[GAM] Ni4ZnAl (space group #12): mean density of states in a window of roughly ±0.2 eV centred on EF = 0.745 states/eV per atom